DFT results

According to r2SCAN, a (111) slab of orthorhombic B3C2Y2 (Cmmm) (outermost layer B, subsurface YC) has a mean of the two principal surface stresses (tension positive) of 0.7 N/m.